Q: What does r2SCAN give for SrSc2S4 [Pnma]?
A: The density is 3.34 g/cm³, the energy above competing phases is -39 meV/atom and the cohesive energy is 5.41 eV/atom.

Task: estimate the r²SCAN+rVV10 result for tetragonal AgIn<sub>3</sub>P<sub>2</sub>Te<sub>2</sub> [P-4m2].
Answer: density 5.47 g/cm³, energy above competing phases 25 meV/atom and cohesive energy 3.22 eV/atom

Task: estimate the r2SCAN result for Li7W5O16 [Cm].
Answer: density 6.82 g/cm³, energy above competing phases 88 meV/atom and cohesive energy 5.70 eV/atom

Task: estimate the r²SCAN+rVV10 result for hexagonal potassium niobium selenide KNbSe<sub>2</sub> [P6<sub>3</sub>/mmc].
Answer: density 5.33 g/cm³, energy above competing phases 7 meV/atom and cohesive energy 4.47 eV/atom

Q: What does r2SCAN give for YbHg2 [P6/mmm]?
A: The density is 13.08 g/cm³, the energy above competing phases is -10 meV/atom and the cohesive energy is 1.50 eV/atom.

Task: estimate the r²SCAN+rVV10 result for orthorhombic strontium copper scandium telluride SrCuScTe<sub>3</sub> [Cmcm].
Answer: density 5.83 g/cm³, energy above competing phases -7 meV/atom and cohesive energy 4.27 eV/atom

Task: estimate the r²SCAN+U+rVV10 result for orthorhombic yttrium molybdenum oxide YMoO<sub>3</sub> [Pnma].
Answer: density 6.31 g/cm³ and energy above competing phases -34 meV/atom

Task: estimate the r²SCAN+rVV10 result for cubic gadolinium indium oxide Gd<sub>3</sub>InO<sub>6</sub> [Ia-3].
Answer: density 7.57 g/cm³, energy above competing phases 44 meV/atom and cohesive energy 6.53 eV/atom

Task: estimate the r2SCAN result for tetragonal barium lanthanum silver fluoride Ba<sub>2</sub>LaAgF<sub>8</sub> [I4/mmm].
Answer: density 5.19 g/cm³, energy above competing phases 49 meV/atom and cohesive energy 5.22 eV/atom

Q: What does r2SCAN give for orthorhombic PtAg<sub>2</sub> intermetallic [Immm]?
A: The density is 13.79 g/cm³, the energy above competing phases is 44 meV/atom, the cohesive energy is 3.81 eV/atom and the states at Fermi level is 0.28 per eV per atom.

Task: estimate the r2SCAN result for orthorhombic strontium palladium phosphide Sr<sub>3</sub>Pd<sub>2</sub>P<sub>3</sub> [Cmcm].
Answer: density 5.19 g/cm³, energy above competing phases 34 meV/atom, cohesive energy 4.08 eV/atom and states at Fermi level 0.31 per eV per atom

Task: estimate the r2SCAN result for orthorhombic Pt<sub>3</sub>Cu<sub>4</sub>Ag intermetallic [Pmmm].
Answer: density 14.35 g/cm³, cohesive energy 4.50 eV/atom and states at Fermi level 0.44 per eV per atom

Q: What does r2SCAN give for orthorhombic copper magnesium gallium sulfide CuMg<sub>2</sub>GaS<sub>4</sub> [Pmn2<sub>1</sub>]?
A: The density is 3.12 g/cm³, the energy above competing phases is 35 meV/atom and the cohesive energy is 3.91 eV/atom.

Task: estimate the r2SCAN result for tetragonal silver zinc gallium sulfide AgZnGaS<sub>3</sub> [I-42d].
Answer: density 4.51 g/cm³, energy above competing phases 17 meV/atom and cohesive energy 3.41 eV/atom

Task: estimate the r2SCAN result for orthorhombic ZnInAsTe [Pmn2<sub>1</sub>].
Answer: density 5.57 g/cm³ and cohesive energy 2.72 eV/atom

Q: What does r²SCAN+rVV10 give for Li2RbBO3 [Pnma]?
A: The density is 3.16 g/cm³, the energy above competing phases is -16 meV/atom and the cohesive energy is 5.06 eV/atom.

Task: estimate the r2SCAN result for tetragonal scandium nickel silicide ScNi<sub>2</sub>Si<sub>3</sub> [I4/mmm].
Answer: density 4.87 g/cm³, energy above competing phases 12 meV/atom, cohesive energy 5.23 eV/atom and states at Fermi level 0.37 per eV per atom

Q: What does r2SCAN give for cubic Co<sub>5</sub>Al<sub>8</sub> intermetallic [I-43m]?
A: The density is 5.19 g/cm³, the energy above competing phases is 179 meV/atom, the cohesive energy is 4.32 eV/atom and the states at Fermi level is 0.29 per eV per atom.

Task: estimate the r2SCAN result for tetragonal La<sub>2</sub>SbO [P4/nmm].
Answer: density 6.64 g/cm³, energy above competing phases 19 meV/atom, cohesive energy 5.64 eV/atom and states at Fermi level 0.53 per eV per atom

Task: estimate the r2SCAN result for trigonal BaTiTeO<sub>6</sub> [P312].
Answer: density 4.98 g/cm³, energy above competing phases -45 meV/atom and cohesive energy 5.35 eV/atom

Q: What does r2SCAN give for tetragonal RuAs<sub>2</sub>O<sub>6</sub> [P4<sub>2</sub>/mnm]?
A: The density is 6.21 g/cm³, the energy above competing phases is 156 meV/atom, the cohesive energy is 4.30 eV/atom and the states at Fermi level is 0.25 per eV per atom.

Q: What does r²SCAN+rVV10 give for orthorhombic CdAlSbSe [Pmn2<sub>1</sub>]?
A: The density is 4.95 g/cm³, the energy above competing phases is -12 meV/atom and the cohesive energy is 3.15 eV/atom.

Q: What does PBEsol give for tetragonal Ti<sub>2</sub>Nb<sub>3</sub> intermetallic [I4/mmm]?
A: The density is 7.33 g/cm³, the energy above competing phases is 63 meV/atom and the states at Fermi level is 1.91 per eV per atom.

Task: estimate the r2SCAN result for stannite Ag<sub>2</sub>CdGeSe<sub>4</sub>.
Answer: density 5.62 g/cm³, energy above competing phases 10 meV/atom and cohesive energy 2.97 eV/atom